Simulation summary

DFT-HSE06 run on ZrPo [P63/mmc], +0.5% uniaxial strain along [1-100] finished: calculated energy gap = 0.00 eV
DFT-PBEsol run on Ni₅CdP [P4/mmm, #123] finished: calculated energy gap = 0.00 eV
DFT-r2SCAN run on MnFeSi₂ [Fm3̄m, #225] finished: calculated energy gap = 0.00 eV
DFT-HSE06 run on Pb₃Cd₂Sn₃S₈ [Cm, #8] finished: calculated energy gap = 0.58 eV